CuRu2Sc4Sn (R-3m), Mössbauer hyperfine parameters of 119Sn | DFT-r2SCAN | tin isomer shift referenced to SnO2 or CaSnO3: 1.72 mm/s | quadrupole splitting (QS) at the Sn site: 0.00 mm/s | principal component of the electric field gradient at the tin site: 0.01 ×10²¹ V/m² | η of the EFG at Sn: 0.00
In2LaSb2 (Cmcm) | r²SCAN+rVV10 | CIE 1976 lightness: 83 | color coordinate a*: 0.00 | CIELAB b* (+ yellow, − blue): -1 | C*ab: 1